Simulation summary

- CN-covered Rh(100), periodic surface cell of 1.16 square nanometres: rev-vdW-DF2 work function (0.9 per nm²) 5.54 eV, mean Bader charge per adsorbate (0.9 per nm²) -0.66 e, work function (3.4 per nm²) 6.05 eV, mean Bader charge per adsorbate (3.4 per nm²) -0.64 e, work function (5.2 per nm²) 6.27 eV, mean Bader charge per adsorbate (5.2 per nm²) -0.60 e